Simulation summary

We ran PBEsol (partly with r2SCAN force constants) + T-matrix and Boltzmann transport on interstitial Ni (Ni_i) in β-carborundum (+1 charge state with 1 unpaired e⁻, excluding scattering by free carriers) (remark: the same calculation in r2SCAN missed its lab check on dopants that give free carriers; the defect's scattering is probably a little low; leaves out scattering by the defect's spin or reorientation; may not be converged in the phonon mesh; rough, as it's largely extrapolated to long waves; sensitive to a small gap between the defect's levels) and found that its lattice thermal conductivity at 300 K for a defect concentration of 1 × 10²¹ cm⁻³ is 68.6 W/mK.